Computed values

Formula & Space group & System & Method & d$_{min}$(N-Co) [Å] & N offset from the nearest ideal Co position [Å] & N jump distance [Å] \\
\hline
cobalt & P6$_{3}$/mmc & interstitial N diffusion, FM, at the highest saddle point for 3D diffusion, N coordinated by 4 Co & RPBE & 1.73 & 1.41 & 1.51 \\